BaAgAuSn2 intermetallic (I-4m2) by r²SCAN -> ⟨ε2^inter⟩ (800–2500 nm) 14